Computed values

Si: silicon with 2 Sb added and 1 Si removed, in charge state +1, structure 4713d8 by PBEsol → E − E_initial 0.28 eV